Simulation summary

InGaZnO4 (P2/m), Al on Zn's site next to N on O's site, Ga and Zn ordered in rows, charge +1, spin 1/2, on the O site with 2 Ga and 2 Zn at a mean 2.03 Å, about Cs symmetry, nucleus: In with 6 O at 2.15 to 2.23 Å, 3.19 Å from the atom with the most spin
functional: PBEsol on HSE06 geometries
quadrupolar coupling constant C<sub>Q</sub> of ¹¹⁵In: 127 MHz
atomic spin population (Voronoi partitioning): -0.001 electrons

bixbyite In<sub>2</sub>O<sub>3</sub>, vacancy-Zn pair (V<sub>In</sub>–Zn<sub>In</sub>), charge -1, spin 1/2, on the In site with 6 O at a mean 2.18 Å and the In site with 6 O at a mean 2.19 Å, about C1 symmetry, nucleus: In with 5 O at 2.09 to 2.20 Å, 3.36 Å from the atom with the most spin
functional: r2SCAN on HSE06 geometries
quadrupolar coupling constant C<sub>Q</sub> of ¹¹⁵In: 298 MHz
atomic spin population (Voronoi partitioning): 0.000 electrons